[DFT-PBE] westerveldite (iron arsenide), under an applied pressure of 10 GPa: maximum first-shell bond length around iron = 2.445 angstrom, relative volume variation = -5.848 %
[DFT-PBE] Fe3Ni2 (C2/m, #12), uniaxial strain ∥ [001]: -0.75%: maximum first-shell bond length around iron = 2.859 angstrom, mean transverse strain ε_trans = 0.140 %
[DFT-PBEsol] FePt2Ni (Pmmm, #47), uniaxial strain ∥ [001]: -1.2%: maximum first-shell bond length around iron = 2.677 angstrom, mean transverse strain ε_trans = 0.366 %
[DFT-PBE] HFeSe2 (Pnnm, #58): maximum first-shell bond length around iron = 2.444 angstrom
[DFT-PBE] iron(III) tantalate (P2_1/c, #14), uniaxial strain ∥ [100]: +2.4%: maximum first-shell bond length around iron = 2.083 angstrom, mean transverse strain ε_trans = -0.738 %
[DFT-PBEsol] Fe3Li3Se4 (Cm), -3% biaxial strain in the (001) plane: maximum first-shell bond length around iron = 2.409 angstrom, lattice strain perpendicular to the (001) planes = 4.431 %
[DFT-PBEsol] Fe3CoPdNi7 (Pmm2, #25), biaxially strained by +0.75% in the (001) plane: maximum first-shell bond length around iron = 2.585 angstrom, lattice strain perpendicular to the (001) planes = -0.886 %
[DFT-PBE] FeNi4 (C2/m, #12), uniaxial strain ∥ [100]: +0.8%: maximum first-shell bond length around iron = 2.512 angstrom, mean transverse strain ε_trans = -0.195 %
[DFT-PBE] MnFeB8 (P2/m), -2% uniaxial strain along [001]: maximum first-shell bond length around iron = 2.253 angstrom, mean transverse strain ε_trans = 0.357 %
[DFT-PBEsol] FeSb (Cmcm), -0.5% biaxial strain in the (001) plane: maximum first-shell bond length around iron = 2.590 angstrom, lattice strain perpendicular to the (001) planes = 0.374 %
[DFT-PBE] Fe3PtNi2 (C2/m, #12), biaxially strained by +3% in the (001) plane: maximum first-shell bond length around iron = 2.681 angstrom, lattice strain perpendicular to the (001) planes = -3.064 %
[DFT-PBE] ordered Sc2FeIn0.5Al0.5 (Pmmm, #47), biaxially strained by -1.2% in the (010) plane: maximum first-shell bond length around iron = 2.722 angstrom, lattice strain perpendicular to the (010) planes = 0.827 %